We ran r²SCAN on Nb2 O10 Ta1 V1 (space group Cm, monoclinic) (at 2 gigapascals) and found that its theoretical band gap is 1.5 eV.

We ran vdW-DF-C09 on Pd3 Sc2 Y1 (space group P4/mmm, tetragonal) (ε_biax = -0.8% in the (001) plane) and found that its theoretical band gap is 0.0 eV.